DFT results

[RPBE on rescaled rev-vdW-DF2 geometries] Pt substituting for one Ni atom at a depth of 3.3 Å in Ni/Si-terminated NiSi(010), b < a < c setting (remark: the same calculation in rev-vdW-DF2 missed its lab check on pure metals): energy to replace one nickel atom with platinum, using solid platinum and ferromagnetic solid nickel as reservoirs = -0.27 eV, segregation energy E_seg with respect to the same type of site at a depth of 5.0 Å (negative if this site is favoured) = -0.01 eV